DFT-HSE06 predicts that Au4GeBi2S (I4/mmm) has a calculated electronic band gap of 0.0 eV.